Task: estimate the optB88-vdW//r2SCAN+rVV10 result for the reaction [C4H9O3P]H* + MoCl5 → [C4H9O3P]MoCl4* + HCl at a full inhibitor layer of butylphosphonic acid (bound by BuPO3H2 + OH* → PC4H10O3* + H2O; 0.7 per nm²) on methylated amorphous SiO2 (a model of SiOCH), with 2.8 Si-CH3 and 1.4 OH per nm² (1.45 nm² cell) (remark: not checked against measurements; one patch of a glass that a learned potential made; the slab may have a lower form).
Answer: apparent activation energy relative to the separated reactants -0.62 eV and activation barrier relative to the adsorbed state 0.82 eV

Q: What does optB88-vdW//r2SCAN+rVV10 give for the reaction HfCpCl3 → Hf(C5H5)Cl2* + Cl* (HfCpCl3 = trichloro(cyclopentadienyl)hafnium) at a full inhibitor layer of (dimethylamino)trimethylsilane (bound by SiMe3(NMe2) → SiC5H14N* + ½ H2; 1.9 per nm²), less one molecule per cell, on bare Ru(0001) (1.57 nm² cell) (remark: not checked against measurements; an unconfirmed saddle)?
A: The apparent activation energy relative to the separated reactants is -2.26 eV, the activation barrier relative to the adsorbed state is 0.20 eV and the E_TS(inhibited) − E_TS(uninhibited), each at its best site is 0.02 eV.

Task: estimate the rev-vdW-DF2//r2SCAN+rVV10 result for the reaction O-H* + HfCp2Me2 → O-Hf(C5H5)Me2* + CpH (HfCp2Me2 = bis(cyclopentadienyl)dimethylhafnium) at a full inhibitor layer of butanethiol (bound by BuSH + OH* → C4H9S* + H2O; 3.3 per nm²), less one molecule per cell, on a-HfO2 slab with 6.7 surface OH per nm² (1.19 nm² cell) (remark: not checked against measurements; one patch of a glass that a learned potential made).
Answer: apparent activation energy relative to the separated reactants 0.52 eV, activation barrier relative to the adsorbed state 1.26 eV, E_TS(inhibited) − E_TS(uninhibited), each at its best site 0.29 eV, ΔE, separated reactants → adsorbed products -0.66 eV and reaction energy from the separated reactants to the separated products -0.30 eV

Task: estimate the HSE06-D3(BJ)//r2SCAN+rVV10 result for the reaction Ru(tmm)(CO)3 → Ru(tmm)(CO)2* + CO (Ru(tmm)(CO)3 = tricarbonyl(trimethylenemethane)ruthenium) at a full inhibitor layer of 2,2,6,6-tetramethyl-3,5-heptanedione (enol) (bound by Hthd + NH2* → C11H19O2* + NH3; 1.7 per nm²), less one molecule per cell, on amorphous Si3N4 with 4.3 NH2 and 4.3 NH per 100 Å² of surface (1.16 nm² cell) (remark: not checked against measurements; its edge-sharing tetrahedra may be unusually reactive; one patch of a glass that a learned potential made; the reference layer relaxed to a lower form; the slab has a lower form).
Answer: apparent activation energy relative to the separated reactants 1.05 eV, activation barrier relative to the adsorbed state 1.84 eV, E_TS(inhibited) − E_TS(uninhibited), each at its best site 0.21 eV, ΔE, separated reactants → adsorbed products 0.44 eV and reaction energy from the separated reactants to the separated products 0.72 eV

Task: estimate the optB88-vdW//r2SCAN+rVV10 result for the reaction [C4H7O2]* + Mo(CO)6 → [C4H7O2]Mo(CO)5* + CO at a full inhibitor layer of butanoic acid (bound by nPrCOOH + OH* → C4H7O2* + H2O; 4.5 per nm²), less one molecule per cell, on a-Al2O3 slab with 7.2 surface OH per nm² (1.11 nm² cell) (remark: not checked against measurements; an unconfirmed saddle; one patch of a glass that a learned potential made; the reference layer relaxed to a lower form; the slab has a lower form).
Answer: apparent activation energy relative to the separated reactants 0.51 eV and activation barrier relative to the adsorbed state 1.61 eV

Q: What does optB88-vdW//r2SCAN+rVV10 give for the reaction [C5H14NSi]* + Si2Cl6 → Cl* + [C5H14NSi]Si(SiCl3)Cl2* at a full inhibitor layer of (dimethylamino)trimethylsilane (bound by SiMe3(NMe2) → SiC5H14N* + ½ H2; 2.0 per nm²) on bare W(110) slab (1.48 nm² cell) (remark: not checked against measurements; an unconfirmed saddle)?
A: The apparent activation energy relative to the separated reactants is 0.36 eV and the activation barrier relative to the adsorbed state is 1.04 eV.